Simulation summary

| Crystal | Space group | Functional | V/N [A^3/atom] |
|---|---|---|---|
| TlSbTeSe | R3m | r²SCAN+rVV10 | 30.8 |